## wet chemical oxidation of the Si-Ge bond in SiGe (cluster model Si(GeH$_3$)(OH)$_2$-GeH$_3$) by aqueous H$_2$O$_2$, without additional explicit water molecules, one-step (concerted) oxidation, etchant at 1 M
PBE0-D3(BJ)/SMD//B3LYP-D4 results
remark: this method missed its lab check; the change with temperature is unreliable; ωB97M-V's barriers for Ge and SiGe are far above those from measured etch rates
log10 of the Eyring rate constant per bond (s⁻¹) at 80 °C and 1 M etchant: -4.8

## polar Pca2₁ ZrO$_2$ with cation-site La and anion-site H fractions of 6.25% and 3.12% respectively, no applied stress, Zr$_{30}$La$_2$O$_{62}$H$_2$ quasirandom supercell (one configuration), homogeneous reversal via polar-spacer layer interchange
r2SCAN+rVV10 results
mean anion displacement relative to the cations: 0.553 angstrom
path-averaged effective charge of an anion: -1.93 e